First-principles data

r2SCAN predicts that hexagonal AuAgCs₂Te₂ (P6̄m2) (uniaxially strained by -1% along [0001]) has a lowest optical-branch frequency at the BZ center (negative for an imaginary mode) of 31.69 cm-1.
HSE06 gives orthorhombic Mn₂B₂Si (Cmmm) ((001) biaxial strain, ε = -2.4%) a lowest optical-branch frequency at the BZ center (negative for an imaginary mode) of 190.8 cm-1.